First-principles data

formula & space group & system & functional & remark & result \\
\hline
CH3CH(CH2)NH2 adsorbed on Al-terminated NiAl(100) & - & - & RPBE//rev-vdW-DF2 & the same calculation in rev-vdW-DF2 missed its lab check & energy of formation from CH$_4$(g), NH$_3$(g) and H$_2$(g) 1.58 eV \\
titanium nitride & Fm$\bar{3}$m & Ca$_{\mathrm{Ti}}$ & r2SCAN & - & Bader charge on Ca 1.30 e; atomic magnetic moment of calcium 0 Bohr magnetons; defect relaxation volume 6.9 Å³; shortest calcium-nitrogen distance 2.23 angstrom \\
(110) face of bare tungsten & - & ordered monolayer of the phosphonic acid C11H26NO3P (R-PO(OH)2 → RPO3H* + ½ H2, R = 11-aminoundecyl), 3.54 molecules/nm², 1 per cell & BEEF-vdW on rev-vdW-DF2 geometries & this kind of calculation missed its lab check; such changes were mostly too negative & coating-induced work function change -2.57 eV \\
wurtzite gallium nitride & P6$_3$mc & nearest-neighbor V$_{\mathrm{Ga}}$–Zn$_{\mathrm{Ga}}$ pair, M$_{tot}$ = 3 μ_B at q = -1, M$_{tot}$ = 2 μ_B at q = -2 & HSE06 + one-dimensional multiphonon theory & the spin is unsure; the pair isn't bound at some charges; the carrier moves to other atoms on the way, and a lower barrier may exist; other routes probably dominate; such values missed their lab check badly, and real capture can be far faster & hole capture cross section by direct multiphonon emission at 300 K for the defect in charge state -2 3.2e-21 cm²; hole capture cross section by direct multiphonon emission at 150 K for the defect in charge state -2 2.9e-21 cm²; hole capture cross section by direct multiphonon emission at 450 K for the defect in charge state -2 6.9e-21 cm²; C$_p$ (300 K, direct multiphonon capture, defect charge q = -2 before capture) 3.2e-14 cm³/s; E$_a$ of the hole-capture cross-section σ$_p$(T) around 300 K (initial charge state q = -2) 0.03 eV \\
amorphous In-Zn oxide (In:Zn = 5:1) & - & O atom (neighbours Zn at 1.94 Å (which has 4 O), In at 2.02 Å (6 O), In at 2.08 Å (6 O)), defect-free, quenched sample 3, 1 eV broadening, energy scale calibrated to ZnO's measured peak & r²SCAN with a full core hole & such values missed their lab check; a learned potential made the glass & X-ray absorption onset E$_{onset}$ at the O K edge (0.25 Mb criterion) 531.58 eV; centre of gravity of the oxygen K-edge X-ray absorption spectrum over 528–548 eV 538.58 eV; E$_{peak}$ (O K-edge XAS, peak 1 of 3) 533.1 eV; O K-edge XAS peak position (peak 2 of 3) 538.1 eV; O K-edge XAS peak energy E$_{peak}$ (3rd of 3) 544.7 eV \\
zinc-blende SiGe & - & nearest-neighbor P$_{\mathrm{Ge}}$–B$_{\mathrm{Ge}}$ pair, an ordered alloy, charge 0, Cs symmetry, local vibrational mode: the 3rd highest of 10 & PBEsol at r²SCAN's lattice & - & harmonic frequency calculated in the 64-atom host supercell with one k-point 555 cm^-1 \\
a-InGaZnO$_4$ & - & O atom (bonded to 4 Zn; 2.86 Å from the defect) at an O vacancy with one H 4.0 Å away (charge -1; as H on metal; the missing O was bonded to 1 In, 1 Ga and 1 Zn; the metals nearest to the vacant site are Ga at 1.4 Å, In at 1.7 Å, Zn at 2.2 Å, Zn at 3.3 Å and In at 3.5 Å) & HSE06 on r²SCAN geometries & such values missed their lab check; a learned potential made the glass; metals trap two of the electrons, and in HSE06 such forms are almost never as stable as charge +1 & ¹⁷O quadrupole coupling constant (C_Q) 2.43 MHz \\
the reaction Al(CH3CH(CH2)CH3)Cl* → AlCl* + CH3CH(CH2)CH3* on Al/Cu-terminated θ-CuAl2(101) & - & - & optB88-vdW//rev-vdW-DF2 & this method puts whole depositions too far uphill & surface reaction energy ΔE, each adsorbate in its own cell 0.17 eV \\
the gas-phase oxidative addition Ru(Me-amd)2(CO) + CH3OH → RuH(Me-amd)2(CH3O)(CO) & - & Me-amd: N,N'-dimethylacetamidinate & transition-state theory with Eckart tunneling on ωB97M-V//ωB97X-D3(BJ) & this method missed its lab check on rates; part of the path wasn't followed, so the barrier may be higher; may be far slower at low pressure & log10(k$_∞$/k$_{coll}$) at 100 °C -16.9; log10(k$_∞$/k$_{coll}$) at 200 °C -14.6; log10(k$_∞$/k$_{coll}$) at 300 °C -13.0; log10(k$_∞$/k$_{coll}$) at 400 °C -11.9 \\
β-silicon nitride & - & nearest-neighbor C$_{\mathrm{Si}}$–B$_{\mathrm{Si}}$ pair, M$_{tot}$ = 0 μ_B at q = -1, M$_{tot}$ = 1 μ_B at q = -2 & HISS & the pair isn't bound at some charges & ΔQ (-1/-2) 3.41 amu^½ Å; maximum atomic displacement between charge states -1 and -2 0.49 angstrom \\
gaseous GeMe3(NiPr2) & - & name: (diisopropylamino)trimethylgermane & PBE0-D3(BJ)//ωB97X-D3(BJ) & not checked against measurements & vertical ionisation energy (VIE) 7.15 eV; adiabatic ionization energy (AIE) 6.76 eV \\
dangling bond on Si bonded to two C and one O, near the interface between SiO$_2$ and the underlying 3C-SiC(001) & - & 0.7 Å into the 3C-SiC from interface 1, total charge 0, reaction: Si• + H2 → Si-H + H & RPBE & one path at one site in one model; the end is hardly a minimum; the same calculation in HSE06 missed its lab check & final-state energy relative to the isolated neutral dangling bond and gas-phase H$_2$ 1.50 eV \\
baddeleyite (zirconia) & - & nearest-neighbor V$_{\mathrm{O}}$–Ga$_{\mathrm{Zr}}$ pair, charge 0, spin 1/2, on the O site with 3 Zr at a mean 2.09 Å, about C1 symmetry, nucleus: O with 1 Ga at 2.01 Å and 2 Zr at 2.04 to 2.07 Å, 3.67 Å from the atom with the most spin & r²SCAN on HSE06 geometries & this charge is never the stable one & electric quadrupole interaction constant eQV_zz/h of O-17 -1.34 MHz; spin-up minus spin-down electron count in the atom's Voronoi cell 0.043 electrons \\
rhombohedral bismuth selenide & R$\bar{3}$m & Ta$_{\mathrm{Bi}}$ & HSE06 + a hydrogenic model with r²SCAN's band mass & spin-orbit coupling matters here, and is left out; less sure for a partly filled d or f shell; this method missed its lab check & (2+/+) defect level above the top of the valence band 0.84 eV; (2+/+) defect level below the bottom of the conduction band 0.00 eV; (+/0) defect level above the top of the valence band 0.84 eV; donor ionization energy (+/0) 0.00 eV \\
amorphous oxide of In and Ga in the atomic ratio 1:5 & - & O atom (bonded to 3 Ga; 2.87 Å from the defect) at an O vacancy holding one H (charge +1; as H on metal; the missing O was bonded to 3 Ga; nearest metals Ga at 1.9 Å, Ga at 2.1 Å, Ga at 2.4 Å, Ga at 3.4 Å and Ga at 3.6 Å) & r2SCAN & such values missed their lab check; a learned potential made the glass; includes a lasting rearrangement of the glass & ¹⁷O quadrupole coupling constant (C_Q) 3.73 MHz; electric field gradient asymmetry parameter 0.09 \\
reaction Ru(cymene)(chd)* + O* → Ru(cyclo[C(C(CH3)2)CHCHC(CH3)CHCH])(chd)* + OH* on Ru(0001) precovered with 5.0 O per nm² & - & 1.59 nm² cell, chd: 1,3-cyclohexadiene, cymene: p-cymene & r²SCAN+rVV10//rev-vdW-DF2 & the same calculation in rev-vdW-DF2 missed its lab check on clean surfaces' barriers & reaction barrier referenced to the separately adsorbed reactants 1.69 eV \\
MgZnO$_2$:Sn (Pmc2₁, No. 26) with Sn substituting for 3.12% of the Mg (6.6×10²⁰ cm⁻³) & - & ordered alloy supercell, periodic charge-neutral doping, pristine r2SCAN lattice constants, SOC not included & LAK on r²SCAN geometries & not checked against measurements & calculated mean energy of the Sn s level in the gap above the valence band edge 1.63 eV; calculated bottom of the Sn s in-gap level, above E$_{VBM}$ 1.54 eV; calculated top of the Sn s level in the gap above the valence band edge 1.65 eV; filled fraction of the Sn s in-gap level 100 %; projected weight on Sn of the Sn s-orbital gap state 30 % \\
O vacancy near the SiO$_2$/polar-Al$_{0.25}$Ga$_{0.75}$N interfaces & - & 1.1 Å into the amorphous SiO2 from interface 2, the N face, (000-1), of Al0.25Ga0.75N against SiO2, total charge 0, reaction: Si-Si + H2 → Si-H + H-Si & HSE06 + transition-state theory with a kT/h prefactor & one path at one site in one model; not checked against measurements & base-10 logarithm of the zero-point-corrected forward rate in s⁻¹ at 125 °C -19.2; base-10 logarithm of the zero-point-corrected forward rate in s⁻¹ at 400 °C -5.8; common logarithm of the zero-point-corrected back-reaction rate in s⁻¹ at 125 °C -8.9; common logarithm of the zero-point-corrected back-reaction rate in s⁻¹ at 400 °C 0.2 \\
a-InGaZnO (In:Ga:Zn = 1:3:6) & - & O atom (bonded to 1 Ga and 3 Zn; 3.09 Å from the defect) at an O vacancy (charge 0; the missing O was bonded to 1 Ga and 3 Zn; nearest metals Zn at 1.5 Å, Ga at 2.2 Å, Zn at 2.4 Å, Zn at 2.6 Å and Ga at 3.1 Å) & r2SCAN & not checked against measurements; a learned potential made the glass; it may ionize in a larger cell; with the core hole its sign may differ & initial-state O 1s core-level binding energy shift relative to the O average in the defect-free film 0.31 eV; initial-state chemical shift of the O 1s XPS binding energy from the same atom's defect-free value -0.04 eV \\
borosilicate glass with four B for every 15 Si, containing one interstitial Ni atom & - & net charge 0, mean of per-cell minimum-energy sites & PBEsol on r²SCAN geometries & not checked against measurements; the glass is a bond-switching model & solution energy with respect to elemental bulk Ni 3.19 eV; E$_{sol}$ (ref. free Ni atom) -2.27 eV \\
a-InGaZnO (In:Ga:Zn = 2:3:1) & - & O atom (bonded to 1 In, 1 Ga and 1 Zn; 3.57 Å from the defect) at an O vacancy holding one H (charge +1; as H on metal; the missing O was bonded to 1 In, 2 Ga and 1 Zn; nearest metals Ga at 1.8 Å, Zn at 2.2 Å, In at 2.4 Å, Ga at 3.1 Å and Zn at 3.5 Å) & r2SCAN & such values missed their lab check; a learned potential made the glass; includes a lasting rearrangement of the glass & ¹⁷O quadrupole coupling constant (C_Q) 3.99 MHz; electric field gradient asymmetry parameter 0.84 \\
Ta atom adsorbed on Si-terminated C40-TaSi$_2$(10$\bar{1}$2) & - & bulk-terminated, minimum-surface-energy termination & RPBE & the same calculation in r2SCAN missed its lab check on pure metals' adatoms; its lowest form is Ta on Si's site plus Si adatom; a lower path may exist; uses lower magnetic states in which it wasn't relaxed; this ideal face wouldn't be stable in equilibrium & migration barrier parallel to [010] 1.65 eV; effective diffusion barrier along [010], formation energy plus migration barrier, stoichiometric crystal at 300 °C 3.03 eV; ΔE$_{mig}$ (∥ [010], relative to lowest metastable state on path) 1.17 eV; E‡ for migration parallel to [010], relative to the unreconstructed defect configuration 1.10 eV; migration barrier across [010] 2.60 eV; activation energy for diffusion perpendicular to [010] (formation + migration), stoichiometric crystal at 300 °C 3.98 eV \\
reaction Al(dmap)I2* → AlI$_2$* + dmap* on Al-terminated Ni$_2$Al$_3$(10$\bar{1}$1) & - & dmap: 1-dimethylamino-2-propoxide & harmonic transition-state theory on rev-vdW-DF2 & this method missed its lab check on barriers; the barrier may be far too high, as the path may not begin at the reactant's lowest pose; DFT didn't follow the whole path; further bonds break past the saddle & log₁₀ of the forward rate constant k$_f$ (s⁻¹) at 200 °C 5.9; log₁₀ of the forward rate constant k$_f$ (s⁻¹) at 300 °C 7.2; log₁₀ of the forward rate constant k$_f$ (s⁻¹) at 400 °C 8.1; log10 k$_b$ (s⁻¹ per site, unit coverages) at 300 °C 4.2; log10 of the reactive sticking coefficient at 300 °C 0.0 \\
tetragonal strontium titanate & - & Ag$_{\mathrm{Ti}}$, charge -1, spin 1, about C1 symmetry, nucleus: Ti with 6 O at 1.88 to 2.04 Å, 3.94 Å from the atom with the most spin & r²SCAN on HSE06 geometries & not checked against measurements; some of the distortion may be the host's own & ⁴⁷Ti QCC -19.3 MHz \\